DFT results

Compound; Space group; System; Theory; Remark; Result; observed
ZrPtSi2; Cmcm; (001) surface, 5.9 Å film; r²SCAN; -; DOS within ~0.2 eV of EF 0.671 states/eV per atom; -
LaY3Hf3; Amm2; -; PET-OMAD-S (machine-learned potential); -; "VRH shear modulus G 20.12 GPa; E_Hill 52.84 GPa; maximum zone-centre vibrational frequency of the computational cell 158.9 cm-1; mixing energy relative to Y₄Hf₃ and La₄Hf₃ in the I4/mmm structure 37.19 meV/atom; ν (Hill average) 0.313; longitudinal sound velocity vl (polycrystalline) 2.978 km/s"; -
CrPdP; P-62m; -; HISS; -; "DOS within ~0.2 eV of EF 0.133 states/eV per atom; spin polarisation of the electronic states near the Fermi level -11.52 %; maximum site-projected spin moment 3.615 μ_B"; -
Al₃LaO₆; #15; (001) surface, 8.2 Å film; MACE-MPA-0 (machine-learned potential); -; surface energy σ 1.52 J m-2; -
Ga3AlN2P2; R3m; (11-20) surface, 5.3 Å film; HSE06; -; theoretical minimum vertical band gap 1.663 eV; -
OsTlOCl4; C2/m; sheet, 2 layers; mBEEF; -; DOS within ~0.2 eV of EF 0.470 states/eV per atom; -
SrAg6F8; R-3; O substituting for F (7-fold site), 1 in 24; LDA; doubtful: it includes the strain energy of another functional's geometry; substitution energy E_sub 1.91 eV; -
Co₂SrGeN; #63; (100) surface, 5.8 Å film; PBEsol; -; electron work function 3.80 eV; -
La4PdRh3; Cm; -; PBEsol; -; bulk modulus 85 GPa; -
germanium(II) sulfide; #160; (11-20) surface, 11.3 Å film; PBEsol+SOC; -; theoretical Eg 0.78 eV; bulk GeS (orthorhombic, Pnma): band gap 1.8 eV
Ba2MnWO6; I4/mmm; S substituting for O, 1 in 18; r²SCAN; not the ground state; "total spin magnetic moment of the cell 15 μ_B; maximum site-projected spin moment 4.316 μ_B"; -
Pd₂PtFe₉; #164; (0001) surface, 19.1 Å film; PBEsol; -; theoretical Eg 0.00 eV; -
MoTaS₃Se; #160; Te_Se, 1 in 4; rVV10; -; DOS within ~0.4 eV of EF 0.397 states/eV per atom; -
Pd₄PtTa₂; #12; -; LDA; -; DOS within ~0.2 eV of EF 0.548 states/eV per atom; -
Pd₂LaBaP₂; #164; (11-20) surface, 6.3 Å film; r²SCAN; -; DOS within ~0.2 eV of EF 0.667 states/eV per atom; -
Nb₄Ba₅LiO₁₅; #166; F_O (site 1 of 3), 1 in 15; r²SCAN; -; substitution energy E_sub 0.43 eV; -
ZnRuSc₄; #123; (101) surface, 12.4 Å film; HSE06; -; theoretical Eg 0.00 eV; -
ordered Hg₀.₂Zn₀.₈S₀.₈Se₀.₂; #8; Va_Zn⁰ (site 4 of 4), 30-atom cell; PBEsol; doubtful: the moment doesn't fit the electron count, so bands are partly filled on this k-mesh; "total spin magnetic moment of the cell 1.37 μ_B; maximum site-projected spin moment 0.151 μ_B"; -
Ti2Pt3; Cmcm; (001) surface, 4.6 Å film; HSE06; doubtful: it includes the strain energy of another functional's geometry; surface energy σ 1.67 J m-2; -
Ti2Hf2MoC5; R-3m; neutral B interstitial, 40-atom cell; r²SCAN; -; max. displacement of host atoms 0.206 Å; -
AgRbO₂; #47; Agᵢ⁰, 32-atom cell; r²SCAN; -; max. displacement of host atoms 0.255 Å; -
MnAg3Se4; I-42m; Fe substituting for Mn, 1 in 4; r2SCAN+rVV10; -; "DOS within ~0.4 eV of EF 0.576 states/eV per atom; spin polarisation of the electronic states near the Fermi level 41.37 %; total spin magnetic moment of the cell 9.494 μ_B; maximum site-projected spin moment 3.492 μ_B"; -
SnGe₅; #36; (100) surface, 12.3 Å film, hydrogen-capped; PBEsol; -; ionisation energy 4.31 eV; -
SrS2O; Aea2; -; r²SCAN; -; mean atomic volume 23.2 Å³/atom; -
hexagonal Sb₂Te; #164; Sc_Sb (site 1 of 3), 1 in 24; rVV10; doubtful; DOS within ~0.4 eV of EF 0.282 states/eV per atom; -
Fe3CoAl4; P4/mmm; -; r²SCAN; -; "DOS within ~0.4 eV of EF 0.770 states/eV per atom; spin polarisation of the electronic states near the Fermi level -71.52 %; maximum site-projected spin moment 1.028 μ_B"; -
Pt₂RuSc₃; #123; (110) surface, 4.6 Å film; HSEsol; -; theoretical Eg 0.00 eV; -
potassium monouranate; #139; Pu_U, 1 in 5; HSE06; -; "theoretical HOMO-LUMO gap 2.851 eV; total spin magnetic moment of the cell 2 μ_B; maximum site-projected spin moment 2.393 μ_B"; -
KNa4I5; I4/mmm; -; r²SCAN; -; average electron effective mass 0.30 mₑ; -
SrS2O6; R3; sheet, 2 layers; rVV10; -; ionisation energy 8.10 eV; -
SnZn₅Ca₆; #71; Cᵢ⁰, 24-atom cell; r²SCAN; -; max. displacement of host atoms 0.137 Å; -
Ta₄BP; #97; -; HSE06; -; DOS within ~0.4 eV of EF 0.337 states/eV per atom; -